DFT results

At the GGA-PBEsol level, Sc2Hf2Zr (space group R-3m) shows a ΔE_f of 0.1 eV per atom. According to GGA-PBEsol, the (110) surface of ZnCuTi4 (space group P4/mmm, no. 123) (10.3 Å film) has a N(E) within ~0.2 eV of E_F of 1.322 states/eV per atom. At the r²SCAN level, Ru4CrV3 (space group Im-3m, no. 229) shows a N(E) within ~0.4 eV of E_F of 0.892 states/eV per atom, a spin polarization near the Fermi level of 58.90 % and a maximum local spin moment of 2.967 Bohr magnetons. According to HSE06+D3(BJ), ScSe5 (space group Cmcm) (remark: doubtful: it includes the strain energy of another functional's geometry) has a ΔE_f of -0.7 eV per atom. According to r2SCAN+rVV10, HfPbTl2S4 (space group C2/c, no. 15) has a computed widest band gap in the vicinity of the Fermi level of 1.045 eV and a computed energy gap between occupied and unoccupied states of 1.045 eV. According to r²SCAN, a (100) thin film of SnInAu2 (about 8 Å thick ({11-20} on the underlying hexagonal axes), with Bi for the outermost In) has a N(E) within ~0.2 eV of E_F of 0.373 states/eV per atom. According to r2SCAN+SOC, TiWTa4C6 (space group P3m1, no. 156) has a N(E) within ~0.4 eV of E_F of 0.301 states/eV per atom. According to PBEsol+DMFT, a Cu substitutional on Co in GaCoGe (space group P4/nmm, no. 129) (1 in 8) has a largest long-lived d-shell local moment in the paramagnetic state of 0.309 Bohr magnetons and a largest unscreened (instantaneous) d-shell local moment of 1.375 Bohr magnetons. At the HSEsol level, the (0001) surface of Ni3Co4 (space group P6_3/m, no. 176) (9.9 Å film) shows a N(E) within ~0.2 eV of E_F of 0.226 states/eV per atom and a maximum local spin moment of 2.147 Bohr magnetons. According to HSE06, a neutral As vacancy in Ga2In2P3As (space group Fmm2, no. 42) (32-atom cell, from the pure elements) (remark: doubtful: it includes the strain energy of another functional's geometry) has an energy of formation of 3.0 eV. According to SOGGA, the (110) surface of SnPb3Se3Te (space group P4mm, no. 99) (15.7 Å film) has an ionisation energy of 4.1 eV. At the GGA-PBEsol level, the (11-20) surface of CuPtNb (space group P-6m2, no. 187) (8.6 Å film) shows a surface energy of 2.5 J/m2. According to r²SCAN, the (100) surface of Sr4BiTe2Br (space group I4/mmm) (9.9 Å film) has an ionisation energy of 3.6 eV. According to r2SCAN+D3(BJ), ZrTiSe4 (space group P2/m) has a N(E) within ~0.4 eV of E_F of 0.178 states/eV per atom. At the HSEsol level, the (110) surface of NiIr3 (space group Pmmm, no. 47) (4.4 Å film) shows a work function φ of 5.5 eV. According to GGA-PBEsol, the (11-20) surface of Co2Fe2Mn3 (space group R3m, no. 160) (6.0 Å film) (remark: doubtful) has a surface energy of 3.1 J/m2. At the HSE06 level, GaCd2CuTe3S (space group Cm, no. 8) shows a CBM effective mass of 0.12 m₀. At the AM05 level, a Si substitutional on As (site 2 of 2) in In4P2AsSb (space group Cm, no. 8) (1 in 4) (remark: doubtful: it includes the strain energy of another functional's geometry) shows an energy of substitution of 1.4 eV. At the HSE06 level, a Ru substitutional on Si in disilicon dinitride oxide (Si2N2O) (space group Cmc2_1, no. 36) (25% Ru) shows a computed widest band gap in the vicinity of the Fermi level of 2.359 eV and a computed energy gap between occupied and unoccupied states of 2.359 eV. According to GGA-PBEsol, a neutral O vacancy (next to 4 Cd and 2 Zn) in ordered Cd0.75Zn0.25O (space group Cmmm, no. 65) (32-atom cell, from the pure elements) has an energy of formation of 2.7 eV. At the HSE06 level, face-centered cubic palladium shows a N(E) within ~0.2 eV of E_F of 1.497 states/eV per atom and an avg. Fermi velocity v_F of 3.741 10⁵ m/s. At the r²SCAN level, Al4Cu2Ti (space group R3m, no. 160) shows a N(E) within ~0.2 eV of E_F of 0.466 states/eV per atom. According to r²SCAN, AlCr (space group Pnma, no. 62) has a net magnetic moment μ of 0.0 μB per atom. At the HSE06+D3 level, an ultrathin sheet of Sb3AsSe6 (space group P2_1/m, no. 11) (1 layer) shows a cleaving energy of 0.3 J/m2. At the r2SCAN+D3(BJ) level, Zr3S2Te3Se (space group P1, no. 1) shows a volume of 28 Å³/atom. At the HSE06 level, the (100) surface of Ga2Al3Sb5 (space group I-4m2) (4.3 Å film) shows an ionisation energy of 5.4 eV. According to MACE-MPA-0 (machine-learned potential), SnInAg (space group R3m, no. 160) has a ΔE_f of 0.0 eV per atom. At the DD-RSH-CAM level, a neutral La-on-Te antisite in NiLa2Ba2Te2O12 (space group R-3, no. 148) (38-atom cell) shows a computed widest band gap in the vicinity of the Fermi level of 1.310 eV, a computed energy gap between occupied and unoccupied states of 0.000 eV, a total magnetization of the cell of 5 Bohr magnetons and a maximum local spin moment of 1.857 Bohr magnetons. According to HLE17, the (001) surface of beryllium diphosphide (BeP2) (space group P2_1/c, no. 14) (3.4 Å film) has an ionisation energy of 6.6 eV. At the PET-MAD-S 1.6 (machine-learned potential) level, a neutral Te-on-Se antisite (next to 2 Hf and 1 Ta) in TaHfSe2Te2 (space group P-1, no. 2) (24-atom cell, from the pure elements) (remark: doubtful: it includes the strain energy of another functional's geometry) shows an energy of formation of 0.9 eV. At the HSE06 level, the (10-11) surface of Mo2WV2 (space group R-3m, no. 166) (3.6 Å film) shows a N(E) within ~0.2 eV of E_F of 0.842 states/eV per atom. At the r2SCAN-L level, a Si substitutional on C in SnV4C2Se (space group P-6m2, no. 187) (1 in 8) shows a N(E) within ~0.4 eV of E_F of 0.721 states/eV per atom.